DFT results

| Formula | Space group | System | Method | Remark | Result |
|---|---|---|---|---|---|
| Zr5Al | Cmmm | - | PET-MAD-S 1.6 (machine-learned potential) | - | Debye temperature from elastic constants 252.2 K |
| TaMoRu3Co3 | #99 | - | DFT-PBEsol | - | electrical resistivity at 300 K 16.2 μΩ·cm |
| InAlO3 | #160 | - | DFT (LDA) | - | theoretical smallest valence-to-conduction band gap at the same k-point 2.426 eV |
| Ni2Ru3 | #166 | - | MACE-MPA-0 (machine-learned potential) | - | lowest zone-center optical phonon frequency (negative if imaginary) 69.49 cm^-1 |
| HfV2Al4 | #139 | on the lattice of HfV2Ga4 | DFT-HSE06 | without LO-TO splitting | ω_max(Γ) 447 cm^-1 |
| ScTiP | #129 | - | PBEsol+DMFT | - | largest local d moment surviving at long times in the paramagnet 0.209 Bohr magnetons; largest instantaneous d-shell moment m_inst 1.650 Bohr magnetons; mass enhancement m*/m 1.128 |
| Zn3MoO6 | #146 | +1% biaxial strain in the (0001) plane | DFT-PBEsol | - | strain energy 1.765 meV/atom; average in-plane normal stress (+ tensile, − compressive) 2.563 GPa |
| SrIrZn2 | #160 | -3% biaxial strain in the (0001) plane | DFT-HSE06 | - | volume 21.6 Å³ per atom |
| Pt4Si3Ge5 | P-43m | - | DFT-r2SCAN | - | N(E) within ~0.4 eV of E_F 0.328 states/eV per atom; highest zone-center phonon frequency of the computed cell 309.7 cm^-1 |
| TaVCN | #186 | - | MS1 | - | N(E) within ~0.2 eV of E_F 0.401 states/eV per atom |
| Pb5HgSe4Te2 | P-6m2 | - | SevenNet-0 (machine-learned potential) | - | volume 38.6 Å³ per atom |
| Ba2CaSe3 | #164 | - | LMBJ | - | average electron effective mass 0.49 m_e |
| Ta3V3N4 | P4mm | - | DFT-PBEsol | - | electrical resistivity at 300 K 31.4 μΩ·cm |
| ordered Nb0.5Ta0.5B | #26 | - | DFT-PBEsol | - | volume 11.2 Å³ per atom |
| Sn3Ge4C | #156 | at 1.5 GPa | r2SCAN+D3(BJ) | - | N(E) within ~0.2 eV of E_F 0.128 states/eV per atom |
| Al3BP3Sb | Amm2 | - | DFT-r2SCAN | - | formation enthalpy -0.40 eV/atom |